First-principles data

## ZrHfO4 in Pc, Ta(Hf)-H(i) associate, net spin 0 μB at charge 0 and 1 μB at charge -1, in a metastable form at charge -1
HISS results
remark: the host also self-traps holes; such values missed their lab check
classical (Franck-Condon) emission energy for radiative hole capture at charge -1: 4.38 eV
vertical valence-band-to-defect transition energy, initial charge 0: 6.32 eV

## Sn in I41/amd, white-tin-type structure, in tension along [110], other stresses relaxed
r2SCAN meta-GGA results
d(Sn–Sn) (most elongated Sn–Sn bond, tensile strain ε = 0%): 3.050 Å
d(Sn–Sn) (most elongated Sn–Sn bond, tensile strain ε = 1%): 3.060 Å
d(Sn–Sn) (most elongated Sn–Sn bond, tensile strain ε = 2.5%): 3.075 Å
d(Sn–Sn) (most elongated Sn–Sn bond, tensile strain ε = 5%): 3.101 Å
d(Sn–Sn) (most elongated Sn–Sn bond, tensile strain ε = 7.5%): 3.126 Å
d(Sn–Sn) (most elongated Sn–Sn bond, tensile strain ε = 10%): 3.151 Å

## hydroxylated α-cristobalite SiO2(101) (single silanols, 4.9 OH/nm²), intact adsorbed Al(tBu)3, coverage 0.61 per nm²
r2SCAN on r2SCAN+rVV10 geometries results
vacuum-level shift upon adsorption (vs. the adsorbate-free surface): 0.19 eV

## anatase (TiO2), Zn(Ti), net spin 2 μB at charge +2 and 1 μB at charge +1
HSE06 + one-dimensional multiphonon theory results
remark: the same atoms are lower as another defect; the carrier changes its orbital on the way; the host also self-traps holes; from an extrapolated curve; such values missed their lab check badly, and real capture can be far faster
direct MPE hole capture cross section at 300 K (initial charge +1): 1.7e-16 cm²
direct MPE hole capture cross section at 150 K (initial charge +1): 6.1e-17 cm²
direct MPE hole capture cross section at 450 K (initial charge +1): 3.1e-16 cm²
hole trapping coefficient at 300 K via direct multiphonon emission, trap charge state +1 prior to capture: 1.6e-09 cm³/s
activation energy of the hole capture cross section near 300 K for charge state +1: 0.04 eV

## second transition state in the aqueous cleavage of the Si-O bond of Si(CH3)2(OH)-OSiH3 (a cluster model of a low-k organosilicate) by two HF, 3 further explicit waters, etchant at 1 mol/L, its parts already together, associative path; at this point: Si-O breaks and 2 H transfers
B3LYP-D4/C-PCM results
d(Si–O) for the bond to the leaving group: 1.940 Å
magnitude of the unstable-mode frequency: 162 cm^-1

## wurtzite AlN in P63mc, Ca on Al's site next to interstitial H, net spin 0 μB at charge 0 and 1 μB at charge -1, in a metastable form at charge -1
HSE06 hybrid DFT results
remark: one charge is never the lowest (negative U); one vibration describes it poorly; such barriers missed their lab check, and real ones can be far lower
classical activation energy for hole capture at charge -1, from the CC diagram: 0.75 eV

## GeSe in the amorphous state, reaction Ge-Ge + HCl → Ge-Cl + H-Ge of one molecule with one Ge-Ge bond, at one 2.52 Å bond picked as typical, with the attacked Ge bonded to 4 Ge, and the leaving Ge to 2 Se and 2 Ge at angles of 85°, 114° and 120° to the bond
transition-state theory on r2SCAN+rVV10 results
remark: not checked against measurements; a learned potential made the glass; other bonds change too; no tunnelling or back reaction
log10(A/s⁻¹) at 900 °C (ZPE term included in A): 13.6

## bare Ru(0001), ordered monolayer of the phosphonic acid C7H9O3P (R-PO(OH)2 → RPO3H* + ½ H2, R = benzyl), 3.97 molecules per nm², 2 per cell
r2SCAN+rVV10 on rev-vdW-DF2 geometries results
remark: this kind of calculation missed its lab check; such changes were mostly too negative
work function change upon coating: -2.32 eV

## hydrogen-terminated germanium (110) with one Ge-H bond per top-layer atom, etch step (*Ge)(*GeH)2GeCl + H2O(g) → (*Ge)(*GeH)GeCl(OH) + *GeH2 (H2O breaking the Ge-Ge chain bond), 1.36 nm² cell
r2SCAN+rVV10 results
Ge-O distance at the transition state (a bond that the reaction forms): 1.93 Å
Ge-H distance at the transition state (a bond that the reaction forms): 1.77 Å
oxygen–hydrogen separation in the transition state for the bond that breaks: 1.19 Å
scissile Ge–Ge bond length in the transition-state geometry: 3.50 Å
lower bound on the imaginary frequency of the transition state: 714 cm^-1

## fluorinated monoclinic HfO2(-111) with a surface F density of 18.3 × 10¹⁴ cm⁻², surface F atom (bonded to Hf, and to B of the adsorbate; 0.5 Å below the adsorbate-free surface's top heavy atom) beside intact adsorbed BF3, coverage 0.76 per nm²
r2SCAN+rVV10 results
remark: the surface is metastable, as it has a lower form; a bond of the surface opens
r(F-Hf): 2.07 Å
r(F_surf–B_ads): 1.57 Å

## intermediate of the gas-phase reaction Ru(cyclo[CHCHCHCHN])(EtCp) + Si(NH2)4 → Ru(cyclo[CHCHCHCHN])(NH2) + Si(NH2)3(cyclo[C(CH2CH3)CHCHCHCH]), singlet, with both the old and the new bonds; second reactant: a molecular model of an amino group; surface modeled: silicon nitride
PBE0-D3(BJ)//ωB97X-D3(BJ) results
remark: not checked against measurements
298 K enthalpy referenced to the isolated reactants: 190.4 kJ mol⁻¹

## bare β-Ga2O3(010), surface O atom (bonded to 3 Ga; 0.1 Å above the adsorbate-free surface's top heavy atom) beside reacted TaCl5 (split into Cl4Ta (on Ga and O) and Cl (on Ga)), coverage 0.73 per nm²
r2SCAN ΔSCF on r2SCAN+rVV10 geometries results
remark: its lab check passed, but had no case like this; the surface is metastable, as it has a lower form; other products may be lower
O 1s binding energy (referenced to the vacuum level of the adsorbate-free surface, calibrated to one measured line): 536.38 eV
O 1s relative binding energy (substrate line set to zero): 0.04 eV
initial-state term of ΔEB(O 1s) relative to the substrate line: 0.18 eV
final-state (screening) contribution to the O 1s binding energy shift from the substrate line: -0.14 eV

## TiN(111), with a full layer of NH in the places of the next N, reaction N-TiI3* + NH3 → N-TiI2(NH2)* + HI (co-reactant's ligand exchange; following N-H* + TiI4 → N-TiI3* + HI; the grafted Ti is bonded to one N and two NH of the surface), 0.93 nm² cell
RPBE//r2SCAN+rVV10 results
remark: r2SCAN+rVV10 missed its lab check on barriers; a higher saddle may lie on the way; the reference surface isn't in its lowest form
energy barrier measured from the adsorbed state: 1.77 eV
apparent barrier referenced to separated reactants: 1.41 eV
activation energy of the reverse reaction starting from an intermediate: 0.33 eV
overall energy barrier including desorption (largest rise from any state to a later one): 1.77 eV

## orthorhombic perovskite ZrPbO3 in Pbam, Li(i)
r2SCAN meta-GGA results
Q_Bader(Li), q = +1: 0.88 e

## single nitrogen atom on the (100) face of aluminum
r2SCAN+rVV10 results
remark: this method missed its lab check on barriers
minimum activation energy for surface diffusion by hopping: 0.541 eV

## Pd2Si in P-62m, Co(Pd), the lowest of the inequivalent sites, rich limits set by the pure elements or spontaneous vacancies, ignoring other compounds
r2SCAN meta-GGA results
remark: not checked against measurements
solution energy of Co under Pd-rich conditions, relative to bulk Co: 0.98 eV
solution energy of Co under Si-rich conditions, relative to bulk Co: -0.06 eV

## NiSi2 in Fm-3m, osmium diffusion via vacancies, on Ni's site, paired with a vacancy of Ni
r2SCAN meta-GGA results
remark: not checked against measurements
solute–vacancy binding energy (positive = attractive): 0.03 eV

## amorphous In-Ga-Zn-O (In:Ga:Zn = 2:3:1), O atom (bonded to 2 In and 2 Ga; to 1 In and 2 Ga without the defect; 3.68 Å from the defect) at an O vacancy (charge +2; the missing O was bonded to 2 Ga and 1 Zn; nearest metals Ga at 2.0 Å, Zn at 2.1 Å, Zn at 2.7 Å, Ga at 3.2 Å and Ga at 3.2 Å)
r2SCAN meta-GGA results
remark: such values missed their lab check; a learned potential made the glass; includes a lasting rearrangement of the glass
nuclear quadrupole coupling constant C_Q of ¹⁷O: -3.06 MHz
ηQ: 0.53

## β-Si3N4(0001) with 6.0 NH2 and 6.0 NH per nm², O atom (in C5CrO5; bonded to C; 2.4 Å above the adsorbate-free surface's top heavy atom; one of 4 alike) of the adsorbed product of the step Cr(CO)6 → Cr(CO)5* + CO, coverage 0.67 per nm²
HSE06 ΔSCF on r2SCAN+rVV10 geometries results
remark: its lab check passed, but had no case like this; the product may have lower forms; less sure, as electrons probably drifted into a level that the hole pulls down
O 1s binding energy (referenced to the vacuum level of the adsorbate-free surface, calibrated to one measured line): 537.31 eV

## reaction NiCp(NO)* → Ni(Cp)* + NO* on Ni-terminated δ-Ni2Si(100) (axes b < a < c) precovered with 4.8 I per nm², 1.05 nm² cell
optB88-vdW//rev-vdW-DF2 results
remark: the same calculation in rev-vdW-DF2 missed its lab check on clean surfaces' barriers; no saddle was found on the path
activation energy along the proposed path, from the adsorbed reactant: 0.26 eV
energy of the highest point on the proposed path relative to the gas-phase reactant: -1.24 eV

## amorphous In-Ga-Zn-O (In:Ga:Zn = 2:1:3), In atom (with a share of the trapped electrons; neighbours O at 2.16, 2.20, 2.25 and 2.29 Å; nearest metal Ga at 2.70 Å; 5.56 Å from the defect) at an O vacancy holding one H (charge -1; as H on metal; the missing O was bonded to 2 In, 1 Ga and 1 Zn; nearest metals In at 2.0 Å, In at 2.2 Å, Zn at 2.5 Å, Ga at 3.0 Å and Zn at 3.1 Å)
HSE06 on r2SCAN geometries results
remark: such values missed their lab check, which had only other elements; a learned potential made the glass; metals trap two of the electrons, and in HSE06 such forms are almost never as stable as charge +1; the sign means little, as η is near 1
¹¹⁵In NQCC (C_Q): 251 MHz
ηQ: 0.99

## a single Bi adatom at a B step (with a triangular microfacet) of Hf(0001)
transition-state theory on RPBE with PBEsol's prefactor results
remark: the same calculation in r2SCAN+rVV10 missed its lab check on barriers; the program warned about an electronic state
hop frequency per pathway along the bottom of the step at 25 °C: 7.6e+07 s⁻¹
hop frequency per pathway along the bottom of the step at 100 °C: 5.4e+08 s⁻¹
hop frequency per pathway along the bottom of the step at 250 °C: 5e+09 s⁻¹
hop frequency per pathway along the bottom of the step at 400 °C: 1.7e+10 s⁻¹

## BN in F-43m, Mn(B), charge -1, spin 5/2, about Td symmetry, nucleus: B with 4 N at 1.56 to 1.57 Å, 4.42 Å from the atom with the most spin, mean of 12 alike
r2SCAN on HSE06 geometries results
remark: in a test radical the isotropic part was over 25% off the all-electron value
¹¹B Fermi contact term A_iso: 0.05 MHz
A_dip(¹¹B) (A∥ = A_iso + 2A_dip): 0.26 MHz

## otherwise H-covered Si(001)-2×1, reaction GeH3C4H9(g) → GeH2C4H9* + H* (dissociative adsorption) at neighbouring atoms of two dimers in one row (bare Si and bare Si), 2.36 nm² cell
r2SCAN+rVV10 results
remark: not checked against measurements
E_ads of the unreacted molecule (negative = bound): -0.53 eV
E_rxn (product vs. separated reactants): -2.79 eV

## Hf(CH3)2* dissociation to Hf(CH2)(CH3)* + H* over Si-terminated HfSi(210) (lattice constants b < c < a)
optB88-vdW//rev-vdW-DF2 results
remark: the same calculation in rev-vdW-DF2 missed its lab check
activation energy from the adsorbed reactant: 1.07 eV

## rutile SnO2, In(Sn)-Nb(Sn) associate, charge +1, spin 1/2, about Cs symmetry, nucleus: Sn with 6 O at 2.06 to 2.08 Å, 3.7 Å from the atom with the most spin
DD-PBE0 on HSE06 geometries results
N↑ − N↓ in the atom's Voronoi cell: 0.000 electrons

## bare Ir(111) slab, surface Ir atom (bonded to 9 Ir, and to Cl and Si of the adsorbate; 0.1 Å above the adsorbate-free surface's top heavy atom) beside intact adsorbed SiCl2, coverage 0.98 per nm²
PBEsol ΔSCF on r2SCAN+rVV10 geometries results
remark: its lab check passed, but had no case like this; at best metastable, as a reacted form is lower
Ir 4f7/2 binding energy (referenced to the Fermi level, calibrated to one measured line): 60.52 eV
Ir 4f7/2 relative binding energy (substrate line set to zero): -0.29 eV

## zinc blende SiGe in F-43m, Sn(Ge)-F(i) associate, an ordered alloy, charge +1, C1 but nearly Cs symmetry, atom: the defect's F, with 1 Si and 1 Sn as neighbours
r2SCAN meta-GGA results
remark: the defect has a further local mode, which wasn't calculated
Si–F–Sn bond angle: 147 °

## wurtzite ZnO, Te(O), in its lowest form at each charge
r2SCAN meta-GGA results
remark: not checked against measurements
minimum principal component of the elastic dipole tensor, charge state +1, Fermi level at the valence band maximum (positive for expansion): 19.3 eV
elastic dipole tensor, middle principal component, q = +1, EF at VBM, positive if the defect expands the lattice: 21.1 eV
largest principal elastic dipole component, q = +1, Fermi level referenced to and set at the VBM (positive sign for lattice dilation): 22.3 eV

## NbN in P-6m2, beryllium diffusion via vacancies, on N's site, paired with a vacancy of N
PBEsol on r2SCAN geometries results
remark: not checked against measurements; activation energies built on it missed their lab check
in-plane migration barrier, (001) plane: 3.04 eV
upper bound on the barrier to 3D long-range migration, Em: 5.72 eV
highest saddle-point energy for solute jumps, relative to the most stable solute–vacancy pair: 0.68 eV

## rearranged form of fluorinated α-Al2O3(1-102), with terminal F and bridging F, after replacing 2.5 O per nm² by 2 F each, 1.22 nm² cell
r2SCAN+rVV10 results
remark: a rebuilt layer, which a real surface needn't reach
average Bader charge on added F atoms coordinated to 2 Al: -0.89 e
mean F-Al bond distance for added F coordinated to 2 Al: 1.818 Å

## amorphous Ga-Zn oxide (Ga:Zn = 2:1), Zn atom (bonded to 5 O; 3.75 Å from the defect) at interstitial H (charge -1; as H on metal; nearest metals Ga at 1.7 Å, Ga at 1.8 Å, Zn at 2.7 Å, Zn at 3.0 Å and Ga at 3.1 Å)
r2SCAN meta-GGA results
remark: such values missed their lab check; a learned potential made the glass; usually not the lowest form at this charge
C_Q (e²qQ/h) of ⁶⁷Zn: -12.6 MHz
ηQ: 0.87